DFT results

Within SevenNet-0 (machine-learned potential), substitutional Sb on the Si site (Sb_Si) (site 5 of 5) in CSi5 (No. 187) (1-in-30 replacement) is found to have a substitution energy of 0.7 eV. Within PBEsol, the CdCaS2O8(010) surface (No. 38) (thickness t = 10.4 Å) is found to have a surface formation energy of 0.2 J/m2.